DFT results

HSE06+D3(BJ) gives monoclinic C4H7I2NS2 (Cc) (pressure: 10 GPa) a computed band gap of 3.1 eV.
MACE-MPA-0 (machine-learned potential) gives hexagonal Hf3RhFe2Al3 (P-62m) a bulk modulus of 130 GPa.
r²SCAN gives orthorhombic Fe5In2Si (Fmmm) (with the lattice vectors of Fe5Al2Si) a net moment of 0.6 μB per atom.
HISS gives tetragonal TiRhCoGa (I-4m2) a net moment of 0.0 μB per atom.
r2SCAN+rVV10 gives orthorhombic HfCr2N (Cmmm) a computed band gap of 0.0 eV.
PBEsol+D3(BJ) gives CaCdZnSe3 (Imm2) an energy of formation of -0.9 eV per atom.
r²SCAN predicts that tetragonal Be8CoIrAl2 (P-4m2) has a lattice constant a of 4.260 Å, a lattice constant c of 12.04 Å, a density of 5.736 g/cm³, a mean distance to the nearest neighbour of 2.231 Å, a shortest distance from Al to its first shell of neighbours of 2.456 Å and a longest distance from Al to its first shell of neighbours of 2.638 Å.
SevenNet-l3i5 (machine-learned potential) gives rhombohedral ordered Mg0.5Zn0.5S0.75Te0.25 (R3m) an energy of formation of -0.9 eV per atom.
PET-OMat-S (machine-learned potential) predicts that rhombohedral Co4NiCu3 (R-3m) has a shear modulus (Hill average) of 74.93 GPa, a Young's modulus (Hill average) of 197.2 GPa, an elastic constant C11 of 309.2 GPa, an elastic constant C12 of 129.6 GPa, an elastic constant C13 of 100.2 GPa and an elastic constant C33 of 331.6 GPa.
r²SCAN gives Hf7AlC2N2 (Pmm2) (at 8 GPa) a lattice constant a of 3.230 Å, a lattice constant b of 7.493 Å, a lattice constant c of 7.271 Å, a density of 12.54 g/cm³, a mean distance to the nearest neighbour of 2.153 Å and a shortest distance from Hf to its first shell of neighbours of 2.153 Å.
SevenNet-0 (machine-learned potential) predicts that hexagonal Ti4CdC2As (P-6m2) has an elastic constant C44 of 53.93 GPa, a Poisson's ratio (Hill average) of 0.313, a longitudinal speed of sound in a polycrystal of 5.766 km/s, a transverse speed of sound in a polycrystal of 3.007 km/s and an elastic Debye temperature of 411.0 K.
HSEsol predicts that monoclinic MgCrF5 (C2/c) has a computed band gap of 4.6 eV.